Computed values

Calculations on UAu4Al intermetallic (F-43m) with rMS-RPBEl yield a mean density of states in a window of roughly ±0.2 eV centred on E_F of 1.345 states/eV per atom, a spin polarization P close to the Fermi level of 87.21 % and a highest spin magnetic moment among all atomic sites of 2.538 μ_B.
With r2SCAN-L, we obtain for HfCoNiSi3 (hafnium cobalt nickel silicide) (R3m) (+1% biaxial strain parallel to (0001)) a mean density of states in a window of roughly ±0.2 eV centred on E_F of 0.341 states/eV per atom.
With r2SCAN, we obtain for AgCu3Au3In intermetallic (P-6m2) (under an applied pressure of 9 GPa) a mean density of states in a window of roughly ±0.2 eV centred on E_F of 0.212 states/eV per atom.
Calculations on Zn6CAs2 (P-31m) (at 10 GPa) with HSE03 yield a mean density of states in a window of roughly ±0.2 eV centred on E_F of 0.157 states/eV per atom.
With optPBE-vdW, we obtain for NiCu6Zn (P4/mmm) (+1.5% biaxial strain in the (001) plane, other dimensions held) a mean density of states in a window of roughly ±0.2 eV centred on E_F of 0.375 states/eV per atom, a total energy per atom referenced to zero strain of 4.120 meV per atom and a mean in-plane stress σ_∥ (positive = tensile) of 3.786 GPa.
With BEEF-vdW, we obtain for CoCu3 intermetallic (P4/nmm) a mean density of states in a window of roughly ±0.2 eV centred on E_F of 0.542 states/eV per atom and a spin polarization P close to the Fermi level of -44.52 %.
Calculations on eta2-AlCu (+2.25% biaxial strain parallel to (001)) with r2SCAN yield a mean density of states in a window of roughly ±0.2 eV centred on E_F of 0.198 states/eV per atom and a mean in-plane stress σ_∥ (positive = tensile) of 5.174 GPa.
With AM05, we obtain for BaCa2Hg4 (Immm) a mean density of states in a window of roughly ±0.2 eV centred on E_F of 0.674 states/eV per atom.